First-principles data

formula, space group, system, functional, remark, result, expt.
Cs2ClBr, P4mm, -0.5% biaxial strain in the (001) plane, GGA-PBE, -, strain perpendicular to the (001) plane 0.187 %, -
RbO4I, F-43m, -, GGA-PBE, doubtful, harmonic average of the effective mass of holes over crystal directions 2.926 m_e, -
hexagonal TePBr, P-6m2, -, r2SCAN+rVV10, -, density of electronic states g(E) within roughly 0.2 eV on either side of the Fermi level 0.574 states/eV per atom, -
rhombohedral InAlO3, R32, -, SevenNet-l3i5+D3(BJ) (machine-learned potential), -, mean atomic volume 11 Å^3/atom, -
wurtzite CuCl, P63mc, -, revPBE, -, calculated minimum vertical band gap 0.660 eV, CuCl (F-43m): band gap 3.4 eV (direct)
SnPt3S2Se6, -, "2D form, -1.6% uniaxial strain along the shortest lattice vector", GGA-PBEsol, -, electron affinity 4.6 eV, -
tetragonal MgZn2O3, I-4m2, (100) plane strained biaxially by -0.5%, GGA-PBEsol, -, mean atomic volume 12 Å^3/atom, -
clinoenstatite (MgSiO3), P21/c, +1.12% shear strain between [010] and [001], HSE06@PBE, -, calculated minimum vertical band gap 6.496 eV, "unstrained MgSiO3 (enstatite, Pbca): band gap 8.8 eV (300 K, normal-incidence specular reflectance)"